{"compound": "Si-site vacancy in the interface region of SiO2 on a 4H-SiC(1-100) substrate", "system": "interface 1, 5.5 Å deep in SiC (4H polytype), site with C coordination number 4", "method": "r²SCAN", "remark": "one site in one model; shallow levels aren't counted; the defect moves or rebonds away from this site", "stable charge with the Fermi level at the VBM of 4H-SiC [e]": 2, "stable charge with the Fermi level at the CBM of 4H-SiC [e]": -3}